formula & space group & case & theory & volume [Å^3/atom] \\
\hline
orthorhombic HfVCr$_{2}$N$_{2}$ & Amm2 & - & MACE-MPA-0 (machine-learned potential) & 11.3 \\
Ga5Al3Se5S3 & P3m1 & +0.75% uniaxial strain along [1-100] & r2SCAN+D3(BJ) & 23.5 \\